Calculated properties

We ran DFT-PBEsol on tin iridium fluoride (SnIrF₆) (R3̄) and found that its VRH shear modulus G is 12.97 GPa, its polycrystalline Young's modulus (Hill) is 31.20 GPa, its elastic stiffness coefficient c11 is 29.71 GPa, its elastic stiffness coefficient c12 is 1.83 GPa, its elastic stiffness coefficient c13 is 17.42 GPa and its elastic stiffness coefficient c33 is 41.75 GPa.

When Cd4Br3Cl5 (Pm) is calculated with PET-OMAD-S+D3(BJ) (machine-learned potential), the VRH shear modulus G is 11.57 GPa, the polycrystalline Young's modulus (Hill) is 30.01 GPa, the highest phonon frequency at q = 0 for the cell used in the calculation is 229.3 cm^-1, the formation energy referenced to the R3̄m phases of CdBr₂ and CdCl₂ is 2.593 meV atom⁻¹ and the Poisson's ratio (Hill) is 0.297.

We ran PET-OMAD-S+D3(BJ) (machine-learned potential) on sodium thallium zinc sulfide (NaTlZnS₂) (C2/m) and found that its VRH shear modulus G is 13.89 GPa, its polycrystalline Young's modulus (Hill) is 37.17 GPa, its Poisson's ratio (Hill) is 0.338, its longitudinal sound velocity v_l (polycrystalline) is 3.227 km s⁻¹, its polycrystalline transverse sound velocity is 1.596 km s⁻¹ and its θ_D from elastic constants is 191.1 K.

When cadmium zinc selenide (Cd₃Zn₄Se₇) (R3m) is calculated with Stillinger-Weber (force field), the VRH shear modulus G is 29.94 GPa, the polycrystalline Young's modulus (Hill) is 77.22 GPa, the elastic stiffness coefficient c11 is 114.0 GPa, the elastic stiffness coefficient c12 is 44.11 GPa, the elastic stiffness coefficient c13 is 35.39 GPa and the elastic stiffness coefficient c33 is 95.99 GPa.

When AgBiF4 (P4/mmm) is calculated with PBEsol+D4, the VRH shear modulus G is 25.11 GPa, the polycrystalline Young's modulus (Hill) is 68.42 GPa, the elastic stiffness coefficient c11 is 140.4 GPa, the elastic stiffness coefficient c12 is 72.17 GPa and the elastic stiffness coefficient c13 is 56.39 GPa.

When potassium rubidium copper oxide (KRb₂CuO₂) (I4/mmm) is calculated with SOGGA, the VRH shear modulus G is 11.37 GPa, the polycrystalline Young's modulus (Hill) is 30.44 GPa, the elastic stiffness coefficient c11 is 55.36 GPa, the elastic stiffness coefficient c12 is 9.69 GPa and the elastic stiffness coefficient c13 is 17.11 GPa.

We ran DFT-PBEsol on CaFeOS (P21) and found that its VRH shear modulus G is 30.24 GPa, its polycrystalline Young's modulus (Hill) is 80.23 GPa, its highest phonon frequency at q = 0 for the cell used in the calculation is 581.5 cm^-1, its Poisson's ratio (Hill) is 0.327, its longitudinal sound velocity v_l (polycrystalline) is 5.710 km s⁻¹ and its polycrystalline transverse sound velocity is 2.897 km s⁻¹.

When ordered InAs₀.₈Sb₀.₂ (R3m) is calculated with PET-OMAD-S (machine-learned potential), the VRH shear modulus G is 23.01 GPa, the polycrystalline Young's modulus (Hill) is 59.69 GPa, the elastic stiffness coefficient c11 is 83.83 GPa, the elastic stiffness coefficient c12 is 33.00 GPa, the elastic stiffness coefficient c13 is 28.77 GPa and the elastic stiffness coefficient c33 is 92.81 GPa.

We ran PET-MAD-S 1.6+D3(BJ) (machine-learned potential) on K₃Sc₂AlSb₃H₃ (R3) and found that its VRH shear modulus G is 11.91 GPa, its polycrystalline Young's modulus (Hill) is 30.05 GPa, its elastic stiffness coefficient c11 is 59.55 GPa, its elastic stiffness coefficient c12 is 29.35 GPa, its elastic stiffness coefficient c13 is 15.23 GPa and its elastic stiffness coefficient c33 is 14.02 GPa.

When the Fe-Ru-In compound Fe₂RuIn₃ (P4/mmm) is calculated with SevenNet-l3i5 (machine-learned potential), the VRH shear modulus G is 29.11 GPa, the polycrystalline Young's modulus (Hill) is 80.38 GPa, the elastic stiffness coefficient c11 is 118.4 GPa, the elastic stiffness coefficient c12 is 97.04 GPa, the elastic stiffness coefficient c13 is 116.3 GPa and the elastic stiffness coefficient c33 is 171.7 GPa.

When Ba₂Co₂RhAuB₄ (C222) is calculated with PET-OMat-S (machine-learned potential), the VRH shear modulus G is 54.49 GPa, the polycrystalline Young's modulus (Hill) is 135.4 GPa, the Poisson's ratio (Hill) is 0.243, the longitudinal sound velocity v_l (polycrystalline) is 4.705 km s⁻¹, the polycrystalline transverse sound velocity is 2.742 km s⁻¹ and the θ_D from elastic constants is 353.2 K.

When Sr3CaNi4C4 (I-42m) is calculated with PET-OMat-S (machine-learned potential), the VRH shear modulus G is 24.76 GPa, the polycrystalline Young's modulus (Hill) is 67.76 GPa, the highest phonon frequency at q = 0 for the cell used in the calculation is 762.0 cm^-1, the formation energy referenced to the P42/mmc phases of CaNiC and SrNiC is 6.673 meV atom⁻¹, the Poisson's ratio (Hill) is 0.369 and the longitudinal sound velocity v_l (polycrystalline) is 5.086 km s⁻¹.

When KGaSiS₄ (I4̄) is calculated with MACE-MPA-0 (machine-learned potential), the VRH shear modulus G is 14.85 GPa, the polycrystalline Young's modulus (Hill) is 37.26 GPa, the elastic stiffness coefficient c11 is 54.19 GPa, the elastic stiffness coefficient c12 is 12.31 GPa, the elastic stiffness coefficient c13 is 16.34 GPa and the elastic stiffness coefficient c33 is 33.39 GPa.

We ran PET-OMAD-S (machine-learned potential) on yttrium gallium nitride (YGaN₂) (P4̄m2) and found that its VRH shear modulus G is 31.79 GPa, its polycrystalline Young's modulus (Hill) is 88.48 GPa, its elastic stiffness coefficient c11 is 240.2 GPa, its elastic stiffness coefficient c12 is 71.77 GPa, its elastic stiffness coefficient c13 is 106.3 GPa and its elastic stiffness coefficient c33 is 177.8 GPa.

We ran DFT-PBEsol on Cd2Hg2SSe2Te (C2) and found that its VRH shear modulus G is 14.88 GPa, its polycrystalline Young's modulus (Hill) is 40.65 GPa, its highest phonon frequency at q = 0 for the cell used in the calculation is 263.6 cm^-1, its formation energy referenced to the I4̄2m phases of Cd₄SSe₂Te and Hg₄SSe₂Te is 3.782 meV atom⁻¹, its Poisson's ratio (Hill) is 0.366 and its longitudinal sound velocity v_l (polycrystalline) is 3.225 km s⁻¹.

We ran PET-MAD-S 1.6 (machine-learned potential) on TiSn₃S₆Se₂ (R3̄m) and found that its VRH shear modulus G is 26.45 GPa, its polycrystalline Young's modulus (Hill) is 66.56 GPa, its elastic stiffness coefficient c11 is 79.86 GPa, its elastic stiffness coefficient c12 is 27.49 GPa, its elastic stiffness coefficient c13 is 25.45 GPa and its elastic stiffness coefficient c33 is 97.46 GPa.

We ran MACE-MPA-0 (machine-learned potential) on calcium strontium tantalum oxide (Ca₃SrTa₂O₉) (P6₃/m) and found that its VRH shear modulus G is 42.18 GPa, its polycrystalline Young's modulus (Hill) is 109.9 GPa, its elastic stiffness coefficient c11 is 170.0 GPa, its elastic stiffness coefficient c12 is 80.64 GPa, its elastic stiffness coefficient c13 is 52.33 GPa and its elastic stiffness coefficient c33 is 136.1 GPa.

When Cs₂La₂ZnCdSe₆ (Amm2) is calculated with PET-OMat-S+D3(BJ) (machine-learned potential), the VRH shear modulus G is 12.81 GPa, the polycrystalline Young's modulus (Hill) is 32.27 GPa, the Poisson's ratio (Hill) is 0.259, the longitudinal sound velocity v_l (polycrystalline) is 2.788 km s⁻¹, the polycrystalline transverse sound velocity is 1.590 km s⁻¹ and the θ_D from elastic constants is 164.6 K.

When the Mo-Cd compound MoCd₄ (Im3̄m) is calculated with MACE-MPA-0 (machine-learned potential), the VRH shear modulus G is 22.26 GPa, the polycrystalline Young's modulus (Hill) is 58.16 GPa, the elastic stiffness coefficient c11 is 60.78 GPa, the elastic stiffness coefficient c12 is 44.84 GPa, the elastic stiffness coefficient c44 is 42.90 GPa and the Poisson's ratio (Hill) is 0.307.

We ran PET-OMat-S (machine-learned potential) on K₂NaIBr₂ (Immm) and found that its VRH shear modulus G is 7.14 GPa, its polycrystalline Young's modulus (Hill) is 18.17 GPa, its highest phonon frequency at q = 0 for the cell used in the calculation is 121.2 cm^-1, its formation energy referenced to the Immm phases of K₂NaI₃ and K₂NaBr₃ is 7.576 meV atom⁻¹, its Poisson's ratio (Hill) is 0.272 and its longitudinal sound velocity v_l (polycrystalline) is 2.794 km s⁻¹.

We ran GFN1-xTB (tight binding) on Al₄PAs₂Sb (I4̄) and found that its VRH shear modulus G is 27.73 GPa, its polycrystalline Young's modulus (Hill) is 73.47 GPa, its elastic stiffness coefficient c11 is 94.41 GPa, its elastic stiffness coefficient c12 is 58.64 GPa, its elastic stiffness coefficient c13 is 58.01 GPa and its elastic stiffness coefficient c33 is 91.61 GPa.

We ran DFT-r2SCAN on RbPSe3 (Immm) and found that its VRH shear modulus G is 5.02 GPa, its polycrystalline Young's modulus (Hill) is 13.03 GPa, its Poisson's ratio (Hill) is 0.298, its longitudinal sound velocity v_l (polycrystalline) is 2.175 km s⁻¹ and its polycrystalline transverse sound velocity is 1.165 km s⁻¹.

We ran PET-MAD-S 1.6 (machine-learned potential) on calcium palladium gallium germanide (CaPdGaGe) (R3m) and found that its VRH shear modulus G is 24.93 GPa, its polycrystalline Young's modulus (Hill) is 66.81 GPa, its elastic stiffness coefficient c11 is 127.6 GPa, its elastic stiffness coefficient c12 is 85.70 GPa, its elastic stiffness coefficient c13 is 37.06 GPa and its elastic stiffness coefficient c33 is 85.57 GPa.

We ran PET-OMAD-S (machine-learned potential) on K₄Li₄TeSe₃ (Pm) and found that its VRH shear modulus G is 14.76 GPa, its polycrystalline Young's modulus (Hill) is 36.45 GPa, its highest phonon frequency at q = 0 for the cell used in the calculation is 322.0 cm^-1, its formation energy referenced to the Pnma phases of KLiTe and KLiSe is 8.923 meV atom⁻¹, its Poisson's ratio (Hill) is 0.235 and its longitudinal sound velocity v_l (polycrystalline) is 3.694 km s⁻¹.